Q: What does transition-state theory on optB88-vdW//r2SCAN+rVV10 give for the reaction [C5H14NSi]* + CoCp2 → C5H5* + [C5H14NSi]Co(C5H5)* (CoCp2 = bis(cyclopentadienyl)cobalt) at a full inhibitor layer of (dimethylamino)trimethylsilane (bound by SiMe3(NMe2) → SiC5H14N* + ½ H2; 1.9 per nm²) on clean ruthenium (0001) surface (1.57 nm² cell, gas at 10 Pa) (remark: not checked against measurements; from a constrained structure, not a true saddle; its electronic state is in doubt; the final products' energy is unknown; with estimated vibrations)?
A: The log10 of the net rate per site in s⁻¹, ignoring competing reactions (150 °C) is -38.9, the log10 of the net rate per site in s⁻¹, ignoring competing reactions (250 °C) is -31.6 and the log10 of the net rate per site in s⁻¹, ignoring competing reactions (350 °C) is -26.7.

Q: What does transition-state theory on HSE06-D3(BJ)//r2SCAN+rVV10 give for the reaction OMe* + HfCl4 → Cl* + HfCl3(OMe) on α-cristobalite SiO2(101) with 4.9 OCH3 per nm² (1.63 nm² cell, gas at 10 Pa) (remark: r2SCAN+rVV10 missed its lab check on sticking probabilities)?
A: The log10 of the net rate per site in s⁻¹, ignoring competing reactions (150 °C) is -7.0, the log10 of the net rate per site in s⁻¹, ignoring competing reactions (250 °C) is -6.0, the log10 of the net rate per site in s⁻¹, ignoring competing reactions (350 °C) is -5.3 and the log10 of the net rate per site in s⁻¹, ignoring competing reactions (450 °C) is -4.8.

Q: What does transition-state theory on optB88-vdW//r2SCAN+rVV10 give for the reaction C3H4F3S* → C3H4F3* + S* at a full inhibitor layer of CF3C2H4SH (bound by CF3C2H4SH → C3H4SF3* + ½ H2; 6.1 per nm²) on clean copper (111) surface (1.48 nm² cell) (remark: r2SCAN+rVV10 missed its lab check on layers' densities and losses; a structure isn't fully relaxed; the product can fall back, so it assumes a further step that takes 1 s; the products may lie far above their lowest places; with estimated vibrations)?
A: The log10 of the net rate per site in s⁻¹, ignoring competing reactions (150 °C) is -13.7, the log10 of the net rate per site in s⁻¹, ignoring competing reactions (250 °C) is -11.1, the log10 of the net rate per site in s⁻¹, ignoring competing reactions (350 °C) is -9.4 and the log10 of the net rate per site in s⁻¹, ignoring competing reactions (450 °C) is -8.2.

Task: estimate the transition-state theory on optB88-vdW//r2SCAN+rVV10 result for the reaction Ta(NtBu)(NMe2)3 → C10H26N4Ta* + H* (by C-H scission; Ta(NtBu)(NMe2)3 = (tert-butylimido)tris(dimethylamido)tantalum) at a full inhibitor layer of butanethiol (bound by BuSH → C4H9S* + ½ H2; 6.1 per nm²) on clean tungsten (110) surface (1.48 nm² cell, gas at 10 Pa) (remark: not checked against measurements; from a constrained structure, not a true saddle; the final products' energy is unknown; with estimated vibrations).
Answer: log10 of the net rate per site in s⁻¹, ignoring competing reactions (150 °C) -72.5, log10 of the net rate per site in s⁻¹, ignoring competing reactions (250 °C) -60.0 and log10 of the net rate per site in s⁻¹, ignoring competing reactions (350 °C) -51.4

Q: What does transition-state theory on optB88-vdW//r2SCAN+rVV10 give for the reaction Si2H6 → SiH2(SiH3)* + H* (with one of the surface's OH pulled off it and onto the Si, so that the unit has no bond to the surface) on a-Al2O3 with an OH site density of 7.2 sites/nm² (1.11 nm² cell, gas at 10 Pa) (remark: r2SCAN+rVV10 missed its lab check on sticking probabilities; a lower path may exist; a product has no bond to the surface, and might desorb; includes a surface proton's move; one patch of a glass that a learned potential made; the product can fall back, so it assumes a further step that takes 1 s; the saddle may be that of another motion; the slab has a lower form; with estimated vibrations)?
A: The log10 of the net rate per site in s⁻¹, ignoring competing reactions (150 °C) is -9.6, the log10 of the net rate per site in s⁻¹, ignoring competing reactions (250 °C) is -9.8, the log10 of the net rate per site in s⁻¹, ignoring competing reactions (350 °C) is -10.4 and the log10 of the net rate per site in s⁻¹, ignoring competing reactions (450 °C) is -10.8.

Task: estimate the transition-state theory on rev-vdW-DF2//r2SCAN+rVV10 result for the reaction O-H* + HfCl4 → O-HfCl3* + HCl at a full inhibitor layer of octylphosphonic acid (bound by OctPO3H2 + OH* → PC8H17O3* + H* + H2O; 5.0 per nm²) on a-HfO2 with an OH site density of 6.7 sites/nm² (1.19 nm² cell, gas at 10 Pa) (remark: not checked against measurements; a surface atom is drawn up, over an unknown barrier; from a constrained structure, not a true saddle; one patch of a glass that a learned potential made; the final products' energy is unknown; the reference layer relaxed to a lower form; with estimated vibrations).
Answer: log10 of the net rate per site in s⁻¹, ignoring competing reactions (150 °C) -64.7, log10 of the net rate per site in s⁻¹, ignoring competing reactions (250 °C) -52.5 and log10 of the net rate per site in s⁻¹, ignoring competing reactions (350 °C) -44.3

Task: estimate the transition-state theory on r2SCAN+rVV10 result for the reaction O-H* + WCl5 → O-WCl4* + HCl on TiN(111) capped by 1 ML O in the next-layer N positions, with one in three O bearing H (0.93 nm² cell, gas at 10 Pa) (remark: this method missed its lab check on sticking probabilities; a lower path may exist; crowded by its periodic images; includes a surface proton's move; other bonds change too; the adsorbed molecule is an ion).
Answer: log10 of the net rate per site in s⁻¹, ignoring competing reactions (150 °C) 0.8, log10 of the net rate per site in s⁻¹, ignoring competing reactions (250 °C) 3.1, log10 of the net rate per site in s⁻¹, ignoring competing reactions (350 °C) 3.1 and log10 of the net rate per site in s⁻¹, ignoring competing reactions (450 °C) 2.6